First-principles data

With r2SCAN meta-GGA, we obtain for LiFeHf2O6 in R3 (remark: doubtful) a mh* (harmonic average over directions) of 2.927 m₀.